Computed values

We ran HSE on the C–vacancy pair in germanium (at the measured lattice, charge -1, spin 1/2, about Cs symmetry, nucleus: Ge with 1 C at 1.99 Å and 3 Ge at 2.48 to 2.51 Å, 1.99 Å from the atom with the most spin, mean of 3 alike) (remark: sensitive to the k-mesh; the isotropic part lacks core polarization) and found that its germanium-73 hyperfine tensor eigenvalue closest to zero is 11.6 MHz, its principal HFCC A(⁷³Ge), intermediate in magnitude is 12.8 MHz and its principal component of A(⁷³Ge) with the largest absolute value is 13.4 MHz.